First-principles data

* wurtzite ZnO in P6₃mc, No. 186, Vac_O, charge +1, spin 1/2, about C3v symmetry, nucleus: Zn with 3 O at 1.93 to 1.94 Å, with the most spin, mean of 3 alike: DD-PBE0 on HSE06 geometries (remark: this charge is never the stable one; the isotropic part lacks core polarization) ⁶⁷Zn isotropic hyperfine interaction A_iso 68.1 MHz, axial component (A∥ − A_iso)/2 of the ⁶⁷Zn hyperfine tensor 5.61 MHz